DFT results

SevenNet-0 (machine-learned potential) predicts that Co₆TaHfSc₄ [No. 139] has an energy of formation of -0.40 eV per atom.